CdO (space group Fm-3m), Na substituting for Cd, 12.5% Na | LAK | N(E) within ~0.4 eV of EF 0.602 states/eV per atom
TaPd6Zn (space group P4/mmm) | PBEsol | N(E) within ~0.4 eV of EF 0.503 states/eV per atom
Hf3Ni2Ge3 (space group Cmcm) | r2SCAN | N(E) within ~0.4 eV of EF 0.502 states/eV per atom
ZrNbAlC (space group P-6m2), neutral H at an interstitial site, 32-atom simulation cell | HSE06 | N(E) within ~0.4 eV of EF 0.268 states/eV per atom
Ta3W2Mo2P7 (space group P3m1) | MS-PBEl | N(E) within ~0.4 eV of EF 0.346 states/eV per atom
Hf3Ti2Se9Te (space group P3m1), neutral Se vacancy (site 1 of 9), 45-atom simulation cell | HSE06+D3(BJ) (remark: doubtful: the run may have ended in a false, metastable or unconverged electronic or spin state) | N(E) within ~0.4 eV of EF 0.282 states/eV per atom
WMo3 (space group Pm-3n), neutral W-on-Mo antisite, 32-atom simulation cell | r²SCAN+SOC | N(E) within ~0.4 eV of EF 0.535 states/eV per atom
La2Pt4Ga3Si (space group C222) | optPBE-vdW | N(E) within ~0.4 eV of EF 0.535 states/eV per atom
V7Pd (space group Im-3m) | optB88-vdW (remark: doubtful: the average over energy may be far from the value at the Fermi level itself, and can even change the other way) | N(E) within ~0.4 eV of EF 1.311 states/eV per atom
HfNbMnCo (space group F-43m) | r2SCAN | N(E) within ~0.4 eV of EF 0.521 states/eV per atom | spin polarisation in the vicinity of the Fermi level 49.04 % | maximum local spin moment 1.400 Bohr magnetons
LuIr3B2 (space group P6/mmm), Sc substituting for Lu, 1 in 6 | PBEsol | N(E) within ~0.4 eV of EF 0.338 states/eV per atom
RhCo4 (space group P-6m2) | r²SCAN-L | N(E) within ~0.4 eV of EF 0.970 states/eV per atom | spin polarisation in the vicinity of the Fermi level -45.22 % | maximum local spin moment 1.902 Bohr magnetons
TiPdNi4 (space group F-43m) | HSE12 | N(E) within ~0.4 eV of EF 0.437 states/eV per atom
Nb6IrSn (space group Pm-3), Pb substituting for Sn, 1 in 4 | HSE03 | N(E) within ~0.4 eV of EF 0.861 states/eV per atom
WMoGeSi3 (space group P4mm), under +0.75% of biaxial strain in the (001) plane | TPSS | N(E) within ~0.4 eV of EF 0.145 states/eV per atom
YRu4As2P10 (space group P1) | PBEsol | N(E) within ~0.4 eV of EF 0.206 states/eV per atom | energy of mixing ΔE_mix (reference states: YRu4P12 and YRu4As12, both in space group Im-3) 14.22 meV atom⁻¹